DFT results

4H-SiC (space group P63mc), F on C's site, 4H polytype, hexagonal (h) C site, neutral, 1 unpaired electron, F relaxed off the site, 1e20 defects/cm³, averaged over directions by HSE06 (partly with r²SCAN force constants) + T-matrix and Boltzmann transport (remark: the same calculation in r2SCAN missed its lab check; leaves out scattering by the defect's spin or reorientation; may not be converged in the phonon mesh; from a small supercell, whose images affect the defect strongly; rough, as a distortion around the defect is nearly unstable) → κph at room temperature for a 20 nm phonon-boundary scattering length 24.1 W/m·K, κph at room temperature for a 100 nm phonon-boundary scattering length 46.7 W/m·K, κph at room temperature for a 1000 nm phonon-boundary scattering length 72.7 W/m·K
corundum (Al2O3), hydrogen interstitial defect, charge state -1, free-carrier scattering neglected, defect concentration 1 × 10²⁰ cm⁻³, directionally averaged by HSE06 (partly with r²SCAN force constants) + T-matrix and Boltzmann transport (remark: the same calculation in r2SCAN missed its lab check on dopants that give free carriers; the defect's scattering is probably a little low) → κph at room temperature for a 20 nm phonon-boundary scattering length 11.2 W/m·K, κph at room temperature for a 100 nm phonon-boundary scattering length 18.3 W/m·K, κph at room temperature for a 1000 nm phonon-boundary scattering length 27.0 W/m·K
wurtzite GaN (space group P63mc), interstitial O, neutral, averaged over directions by r²SCAN + T-matrix and Boltzmann transport (remark: this method missed its lab check; rough, as an atom is too loosely held to be harmonic) → phonon thermal conductivity at room temperature and a defect density of 1 × 10¹⁷ cm⁻³ 240 W/m·K, 300 K lattice thermal conductivity at a defect density of 1E18 cm-3 232 W/m·K, phononic thermal conductivity at room temperature with 1 × 10¹⁹ defects per cubic centimetre 192 W/m·K, lattice heat conductivity for 1 × 10²⁰ defects per cubic centimetre at room temperature 98.3 W/m·K, lattice part of the thermal conductivity at room temperature with 1 × 10²¹ defects per cm³ 30.9 W/m·K
zinc-blende BP (space group F-43m), O on P's site, neutral, 1 unpaired electron, 1e20 defects/cm³ by PBEsol (partly with r²SCAN force constants) + T-matrix and Boltzmann transport (remark: the same calculation in r2SCAN missed its lab check; leaves out scattering by the defect's spin or reorientation; from a small supercell, whose images affect the defect strongly) → lattice thermal conductivity κL at room temperature in the mass-only approximation for defect scattering 404 W/m·K, κL (300 K, defect IFC perturbation only) 218 W/m·K
β-Si3N4, boron-for-nitrogen substitution, N site at Wyckoff 2c (C3 axis), q = 0, B relaxed off-site, orientational average by PBEsol (partly with r²SCAN force constants) + T-matrix and Boltzmann transport (remark: the same calculation in r2SCAN missed its lab check; this method makes the pure crystal's conductivity far too high) → phonon thermal conductivity at room temperature and a defect density of 1 × 10¹⁷ cm⁻³ 163 W/m·K, 300 K lattice thermal conductivity at a defect density of 1E18 cm-3 162 W/m·K, phononic thermal conductivity at room temperature with 1 × 10¹⁹ defects per cubic centimetre 152 W/m·K, lattice heat conductivity for 1 × 10²⁰ defects per cubic centimetre at room temperature 107 W/m·K, lattice part of the thermal conductivity at room temperature with 1 × 10²¹ defects per cm³ 50.6 W/m·K
monoclinic HfO2 (space group P2_1/c), yttrium-for-hafnium substitution, q = -1, without scattering by free carriers, defect density 1e20 cm^-3, a < b < c setting by r²SCAN + T-matrix and Boltzmann transport (remark: this method missed its lab check on dopants that give free carriers; the defect's scattering is probably a little low; the host's anharmonic force constants fit less well than usual) → lattice contribution to the thermal conductivity parallel to a at room temperature 12.4 W/m·K, lattice thermal conductivity along the b axis at room temperature 13.7 W/m·K, lattice thermal conductivity κL along c* at room temperature 10.5 W/m·K
wurtzite AlN (space group P63mc), interstitial Ta, charge +5, no free-carrier scattering, 1e20 defects/cm³ by PBEsol (partly with r²SCAN force constants) + T-matrix and Boltzmann transport (remark: the same calculation in r2SCAN missed its lab check on dopants that give free carriers; the defect's scattering is probably a little low) → κL (⊥ c, 300 K) 65.5 W/m·K, c-axis lattice thermal conductivity κL at room temperature 61.2 W/m·K
zinc-blende GaAs (space group F-43m), Ga vacancy, q = -3, without phonon-carrier scattering by PBEsol (partly with r²SCAN force constants) + T-matrix and Boltzmann transport (remark: the same calculation in r2SCAN missed its lab check on dopants that give free carriers; the defect's scattering is probably a little low; the change in the bonds probably reaches beyond the atoms calculated; from a small supercell, whose images affect the defect strongly; a lower structure may have been missed; this charge state may not be the stable one) → phonon thermal conductivity at room temperature and a defect density of 1 × 10¹⁷ cm⁻³ 35.8 W/m·K, 300 K lattice thermal conductivity at a defect density of 1E18 cm-3 35.0 W/m·K, phononic thermal conductivity at room temperature with 1 × 10¹⁹ defects per cubic centimetre 29.5 W/m·K, lattice heat conductivity for 1 × 10²⁰ defects per cubic centimetre at room temperature 15.6 W/m·K, lattice part of the thermal conductivity at room temperature with 1 × 10²¹ defects per cm³ 5.59 W/m·K
zinc-blende GeSi, hafnium-for-silicon substitution, ordered host, defect in charge state 0 by HSE06 (partly with r²SCAN force constants) + T-matrix and Boltzmann transport (remark: the same calculation in r2SCAN missed its lab check; from a small supercell, whose images affect the defect strongly; the real, disordered material conducts heat much less well) → phonon thermal conductivity at room temperature and a defect density of 1 × 10¹⁷ cm⁻³ 129 W/m·K, 300 K lattice thermal conductivity at a defect density of 1E18 cm-3 113 W/m·K, phononic thermal conductivity at room temperature with 1 × 10¹⁹ defects per cubic centimetre 74.0 W/m·K, lattice heat conductivity for 1 × 10²⁰ defects per cubic centimetre at room temperature 31.8 W/m·K
BN (space group F-43m), interstitial Al, charge +3, no free-carrier scattering, 1e20 defects/cm³ by r²SCAN + T-matrix and Boltzmann transport (remark: this method missed its lab check on dopants that give free carriers; the defect's scattering is probably a little low) → κph at room temperature for a 20 nm phonon-boundary scattering length 43.8 W/m·K, κph at room temperature for a 100 nm phonon-boundary scattering length 86.5 W/m·K, κph at room temperature for a 1000 nm phonon-boundary scattering length 152 W/m·K
diamond-cubic Ge, tellurium substitutional, q = +2, without phonon-carrier scattering by HSE06 (partly with r²SCAN force constants) + T-matrix and Boltzmann transport (remark: the same calculation in r2SCAN missed its lab check on dopants that give free carriers; from a small supercell, whose images affect the defect strongly) → phonon thermal conductivity at room temperature and a defect density of 1 × 10¹⁷ cm⁻³ 66.5 W/m·K, 300 K lattice thermal conductivity at a defect density of 1E18 cm-3 66.1 W/m·K, phononic thermal conductivity at room temperature with 1 × 10¹⁹ defects per cubic centimetre 63.0 W/m·K, lattice heat conductivity for 1 × 10²⁰ defects per cubic centimetre at room temperature 48.1 W/m·K, lattice part of the thermal conductivity at room temperature with 1 × 10²¹ defects per cm³ 23.6 W/m·K
MgO (space group Fm-3m), interstitial Zn, charge +2, no free-carrier scattering, 1e20 defects/cm³ by PBEsol (partly with r²SCAN force constants) + T-matrix and Boltzmann transport (remark: the same calculation in r2SCAN missed its lab check on dopants that give free carriers; the defect's scattering is probably a little low) → lattice thermal conductivity at room temperature with defect scattering from force-constant changes only (defect mass neglected) 32.1 W/m·K
C (space group Fd-3m), arsenic substitutional, q = +1, without phonon-carrier scattering by HSE06 (partly with r²SCAN force constants) + T-matrix and Boltzmann transport (remark: the same calculation in r2SCAN missed its lab check on dopants that give free carriers; from a small supercell, whose images affect the defect strongly) → phonon thermal conductivity at room temperature and a defect density of 1 × 10¹⁷ cm⁻³ 2590 W/m·K, 300 K lattice thermal conductivity at a defect density of 1E18 cm-3 2400 W/m·K, phononic thermal conductivity at room temperature with 1 × 10¹⁹ defects per cubic centimetre 1670 W/m·K, lattice heat conductivity for 1 × 10²⁰ defects per cubic centimetre at room temperature 644 W/m·K
GaSb-I, zinc-for-gallium substitution, [defect] = 1×10²⁰ cm⁻³, q = -1, ignoring scattering from mobile carriers by HSE06 (partly with r²SCAN force constants) + T-matrix and Boltzmann transport (remark: the same calculation in r2SCAN missed its lab check on dopants that give free carriers; the defect's scattering is probably a little low) → κL (300 K, defect IFC perturbation only) 35.7 W/m·K
cubic BAs (space group F-43m), vacancy on As's site, charge +1, no free-carrier scattering, 1e20 defects/cm³ by PBEsol (partly with r²SCAN force constants) + T-matrix and Boltzmann transport (remark: the same calculation in r2SCAN missed its lab check on dopants that give free carriers; from a small supercell, whose images affect the defect strongly; a lower structure may have been missed; this charge state may not be the stable one) → κph at room temperature for a 20 nm phonon-boundary scattering length 14.9 W/m·K, κph at room temperature for a 100 nm phonon-boundary scattering length 30.1 W/m·K, κph at room temperature for a 1000 nm phonon-boundary scattering length 48.0 W/m·K
zinc indium gallium oxide ZnInGaO4 (space group R3m), scandium-for-gallium substitution, ordered structural model, uncharged defects at 1 × 10²⁶ m⁻³, orientation-averaged by HSE06 (partly with r²SCAN force constants) + T-matrix and Boltzmann transport (remark: the same calculation in r2SCAN missed its lab check; the real, disordered material conducts heat much less well) → lattice thermal conductivity κL at room temperature in the mass-only approximation for defect scattering 25.2 W/m·K, κL (300 K, defect IFC perturbation only) 24.9 W/m·K
zinc-blende AlAs, oxygen-for-arsenic substitution, off-centre O configuration, q = -1, n_def = 1 × 10^20 cm^-3, phonon–electron scattering omitted by r²SCAN + T-matrix and Boltzmann transport (remark: this method missed its lab check on dopants that give free carriers) → lattice thermal conductivity κL at room temperature in the mass-only approximation for defect scattering 59.8 W/m·K
zinc-blende InP, rhenium-for-indium substitution, neutral point defects, number density 1·10²⁰ cm⁻³ by r²SCAN + T-matrix and Boltzmann transport (remark: this method missed its lab check) → lattice thermal conductivity κL at room temperature in the mass-only approximation for defect scattering 33.0 W/m·K, κL (300 K, defect IFC perturbation only) 35.4 W/m·K
beta-Ga2O3, hydrogen-for-oxygen substitution, three-coordinate oxygen site bonded to two tetrahedral gallium atoms, defect charge +1, 1 × 10²⁰ defects per cm³, scattering by free carriers excluded, lattice constants a > c > b by r²SCAN + T-matrix and Boltzmann transport (remark: this method missed its lab check on dopants that give free carriers; the defect's scattering is probably a little low) → lattice contribution to the thermal conductivity parallel to a at room temperature 13.0 W/m·K, lattice thermal conductivity along the b axis at room temperature 20.8 W/m·K, lattice thermal conductivity κL along c* at room temperature 17.0 W/m·K
zinc-blende GaP (space group F-43m), interstitial Si, charge +2, no free-carrier scattering by PBEsol (partly with r²SCAN force constants) + T-matrix and Boltzmann transport (remark: the same calculation in r2SCAN missed its lab check on dopants that give free carriers; the defect's scattering is probably a little low; from a small supercell, whose images affect the defect strongly) → phonon thermal conductivity at room temperature and a defect density of 1 × 10¹⁷ cm⁻³ 96.8 W/m·K, 300 K lattice thermal conductivity at a defect density of 1E18 cm-3 95.2 W/m·K, phononic thermal conductivity at room temperature with 1 × 10¹⁹ defects per cubic centimetre 83.5 W/m·K, lattice heat conductivity for 1 × 10²⁰ defects per cubic centimetre at room temperature 49.1 W/m·K, lattice part of the thermal conductivity at room temperature with 1 × 10²¹ defects per cm³ 22.3 W/m·K
diamond cubic Si (space group Fd-3m), zinc substitutional, [defect] = 1×10²⁰ cm⁻³, q = -2, ignoring scattering from mobile carriers by r²SCAN + T-matrix and Boltzmann transport (remark: this method missed its lab check on dopants that give free carriers) → lattice thermal conductivity κL at room temperature in the mass-only approximation for defect scattering 112 W/m·K, κL (300 K, defect IFC perturbation only) 119 W/m·K
zinc-blende AlP (space group F-43m), F on P's site, neutral, F relaxed off the site, like an interstitial beside a vacancy, 1e20 defects/cm³ by PBEsol (partly with r²SCAN force constants) + T-matrix and Boltzmann transport (remark: the same calculation in r2SCAN missed its lab check) → lattice thermal conductivity κL at room temperature in the mass-only approximation for defect scattering 78.4 W/m·K, κL (300 K, defect IFC perturbation only) 33.9 W/m·K
m-ZrO2, nitrogen-for-oxygen substitution, O site with CN = 3, q = -1, excl. free-carrier scattering, direction-averaged by HSE06 (partly with r²SCAN force constants) + T-matrix and Boltzmann transport (remark: the same calculation in r2SCAN missed its lab check on dopants that give free carriers; the defect's scattering is probably a little low; the host's anharmonic force constants fit less well than usual) → phonon thermal conductivity at room temperature and a defect density of 1 × 10¹⁷ cm⁻³ 11.1 W/m·K, 300 K lattice thermal conductivity at a defect density of 1E18 cm-3 11.1 W/m·K, phononic thermal conductivity at room temperature with 1 × 10¹⁹ defects per cubic centimetre 11.1 W/m·K, lattice heat conductivity for 1 × 10²⁰ defects per cubic centimetre at room temperature 10.8 W/m·K, lattice part of the thermal conductivity at room temperature with 1 × 10²¹ defects per cm³ 9.33 W/m·K
wurtzite ZnO (space group P63mc), Li on Zn's site, charge -1, no free-carrier scattering, 1e20 defects/cm³, averaged over directions by HSE06 (partly with r²SCAN force constants) + T-matrix and Boltzmann transport (remark: the same calculation in r2SCAN missed its lab check on dopants that give free carriers; the defect's scattering is probably a little low) → κL (300 K, defect IFC perturbation only) 46.8 W/m·K